Computed values

crystal & space group & case & method & remark & result \\
\hline
cobalt(II) telluride & No. 129 & isolated sheet, 1L nanosheet & rVV10 & - & E$_{vac}$ − E$_{F}$ 4.25 eV \\
Sc$_{8}$C$_{3}$Se$_{3}$O & No. 166 & neutral N in an interstitial position (N$_{\mathrm{i}}$), pure-element reservoirs, 30-atom supercell & BEEF-vdW & doubtful: it includes the strain energy of another functional's geometry & defect formation enthalpy ΔH$_{f}$ -3.11 eV \\
VNiGe(010) surface & No. 11 & film 8.1 angstroms in thickness & HSE06 & - & average DOS within approximately ±0.2 eV of the Fermi level 0.517 states/eV per atom \\
Co$_{2}$Pd$_{2}$Ni$_{5}$ & No. 12 & - & PET-OMat-S (machine-learned potential) & - & bulk modulus K 181 GPa \\
Cu3AsS4 & Pmn21 & Fe substituting for As, 1 in 4 & PBEsol & - & average DOS within approximately ±0.4 eV of the Fermi level 0.304 states/eV per atom; DOS spin polarization near E$_{F}$ 17.83 %; total magnetic moment per cell 3.004 Bohr magnetons; maximum spin magnetic moment on a single atom 2.502 Bohr magnetons \\
K$_{2}$PtTeSe & No. 12 & - & MS-PBEl & doubtful & effective mass of electrons 0.45 m0 \\
MgCd$_{2}$Te$_{2}$Se & No. 1 & - & PBEsol & - & effective mass of electrons 0.10 m0 \\
BaPd$_{2}$Al & No. 166 & Ga substitutional on Al (Ga$_{\mathrm{Al}}$), 1 out of 8 & PBEsol & - & substitution energy E$_{sub}$ 0.11 eV \\
Sr$_{2}$CuGe$_{2}$O$_{7}$(100) surface & No. 113 & film 12.4 angstroms in thickness & HSE06 & - & magnetic moment per atom 0.08 Bohr magnetons per atom \\
BaSiTe$_{3}$(100) surface & No. 2 & film 22.6 angstroms in thickness & r2SCAN & - & specific surface energy 0.12 J/m^2 \\
copper molybdate-III(001) surface & - & film 5.8 angstroms in thickness & PBEsol & not the ground state & E$_{vac}$ − E$_{F}$ 6.63 eV \\
Sr2GeO4 & Fddd & In substituting for Ge, 1 in 4 & vdW-DF2 & - & total magnetic moment per cell 1 Bohr magnetons; maximum spin magnetic moment on a single atom 0.129 Bohr magnetons \\
tin monoxide & No. 29 & - & HSE06 & - & effective mass of electrons 0.47 m0 \\
InGa6AlN8 & P-4m2 & neutral In-on-Ga antisite (site 1 of 2), 32-atom cell & r2SCAN & - & calculated largest energy gap near the Fermi level 1.824 eV; calculated energy separation between the highest filled and lowest empty states 1.824 eV \\
BaRhPtIn$_{2}$(100) surface & No. 129 & film 7.0 angstroms in thickness & r2SCAN & - & average DOS within approximately ±0.2 eV of the Fermi level 0.478 states/eV per atom \\
HfVO$_{4}$(010) surface & No. 14 & film 7.7 angstroms in thickness & HISS & - & VBM depth below vacuum 7.47 eV \\
In$_{5}$N$_{2}$As$_{2}$Sb & No. 8 & - & HSE12s & - & average DOS within approximately ±0.4 eV of the Fermi level 0.087 states/eV per atom \\
V$_{5}$Ir(100) surface & No. 65 & film 6.4 angstroms in thickness & HSE06 & - & average DOS within approximately ±0.2 eV of the Fermi level 0.654 states/eV per atom \\
Pd3PtS8 & C2/m & - & PBEsol & - & ΔE$_{f}$ -0.27 eV/atom \\
NiAu$_{5}$Cu$_{6}$ & No. 65 & - & EAM (force field) & - & bulk modulus K 119 GPa \\
Mg$_{3}$Rh$_{2}$Cu & No. 123 & - & r2SCAN & - & average DOS within approximately ±0.2 eV of the Fermi level 0.314 states/eV per atom \\
Na$_{3}$Ba$_{3}$As$_{2}$Bi(10-10) surface & No. 189 & film 7.1 angstroms in thickness & PBEsol & - & specific surface energy 0.56 J/m^2 \\
SnSi9 & I-4 & neutral Sn vacancy, 40-atom cell & HSE06 & - & calculated largest energy gap near the Fermi level 0.286 eV; calculated energy separation between the highest filled and lowest empty states 0.000 eV; total magnetic moment per cell 2 Bohr magnetons; maximum spin magnetic moment on a single atom 0.145 Bohr magnetons \\
magnesium ferrite & No. 10 & Ti substitutional on Fe (Ti$_{\mathrm{Fe}}$), 1 out of 8 & HSE06 & doubtful & calculated largest energy gap near the Fermi level 1.580 eV \\
HgZn$_{2}$SSe$_{2}$ & No. 156 & Ga substitutional on Hg (Ga$_{\mathrm{Hg}}$), 1 out of 4 & r2SCAN & - & calculated largest energy gap near the Fermi level 0.750 eV; calculated energy separation between the highest filled and lowest empty states 0.000 eV \\
AgZn$_{4}$ & No. 12 & - & r2SCAN+SOC & - & average DOS within approximately ±0.2 eV of the Fermi level 0.244 states/eV per atom \\
TaVMnOs & No. 139 & - & MACE-MPA-0 (machine-learned potential) & - & bulk modulus K 255 GPa \\
HfPtSi & No. 62 & Ir substitutional on Pt (Ir$_{\mathrm{Pt}}$), 1 out of 8 & HSE06 & - & calculated energy separation between the highest filled and lowest empty states 0.000 eV \\
GaAl6PAs6 & R3m & neutral As vacancy (site 2 of 6), 42-atom cell, from the pure elements & HSE06 & doubtful: it includes the strain energy of another functional's geometry & defect formation enthalpy ΔH$_{f}$ 4.63 eV \\
Co$_{2}$Pd$_{3}$Ni$_{2}$ & No. 160 & - & PBEsol+DMFT & - & largest long-lived d-shell local moment in the paramagnetic state 1.842 Bohr magnetons; largest instantaneous d-electron local moment 1.984 Bohr magnetons \\
Ge$_{2}$Si$_{7}$C & No. 8 & - & MS0 & - & average DOS within approximately ±0.4 eV of the Fermi level 0.033 states/eV per atom \\
Zr3Se4 & - & (001) film, about 12 Å thick, with Te for the outermost Se & r2SCAN & - & E$_{vac}$ − E$_{F}$ 4.62 eV \\